Computed values

cesium tellurium iodide (Cs2TeI6) in Fm-3m | derived from G₀W₀@r²SCAN (with r²SCAN's spin-orbit coupling added) | calculated absolute deviation of the G0W0 bandgap with spin-orbit coupling from 1.7 eV 0.32 eV
MgCdSn2P4 in I-4 | derived from G₀W₀@r²SCAN (with r²SCAN's spin-orbit coupling added) | calculated absolute deviation of the G0W0 bandgap with spin-orbit coupling from 1.7 eV 0.02 eV
In2MgP4Sn in Pmn2_1 | derived from G₀W₀@r²SCAN (with r²SCAN's spin-orbit coupling added) | calculated absolute deviation of the G0W0 bandgap with spin-orbit coupling from 1.7 eV 0.28 eV
MgSnP2 in I-42d | derived from G₀W₀@r²SCAN (with r²SCAN's spin-orbit coupling added) | calculated absolute deviation of the G0W0 bandgap with spin-orbit coupling from 1.7 eV 0.59 eV
matlockite-type bismuth oxide iodide | derived from G₀W₀@r²SCAN (with r²SCAN's spin-orbit coupling added) | calculated absolute deviation of the G0W0 bandgap with spin-orbit coupling from 1.7 eV 0.66 eV
As2Ba2OZn2 in P-6m2 | derived from G₀W₀@r²SCAN (with r²SCAN's spin-orbit coupling added) | calculated absolute deviation of the G0W0 bandgap with spin-orbit coupling from 1.7 eV 0.52 eV
Br6Rb2S in Fm-3m | derived from G₀W₀@r²SCAN (with r²SCAN's spin-orbit coupling added) | calculated absolute deviation of the G0W0 bandgap with spin-orbit coupling from 1.7 eV 0.91 eV